Calculated properties

r²SCAN+rVV10 predicts that the (120) surface of CuMg2AlSe4 [Pmn21] has a surface formation energy of 0.56 J m⁻². r2SCAN predicts that the (021) surface of orthorhombic CaVO3 [Pnma] (remark: perhaps lowered by a distortion) has a surface formation energy of 1.07 J m⁻².